| compound | case | method | remark | ¹⁷O QCC (C_Q) [MHz] |
|---|---|---|---|---|
| low-density amorphous InGaZnO4 (5.24 g/cm³) | O atom (bonded to 2 In and 2 Zn at 1.99 to 2.63 Å), defect-free, melt-quenched sample 7 | LAK on r²SCAN geometries | such values missed their lab check; a learned potential made the glass | 2.03 |